DFT results

V_O with 2 added F near the a-ZrO2/a-Al2O3 interface, 0.1 Å deep in a-Al2O3, measured from interface 1 by HSE06 (remark: one site in one model; the defect moves or rebonds away from this site; a lower structure may be missing; a nearby site is lower; a lower state of another sort isn't counted; includes a wider rearrangement of the stack; its depth differs with its charge; not checked against measurements) => E_bind(2 F) referenced to free atoms, positive for binding, q = +2 for both initial and final states 4.05 eV, total energy gain from adding 2 free F atoms, with the Fermi level at the top of the valence band of amorphous ZrO2 4.05 eV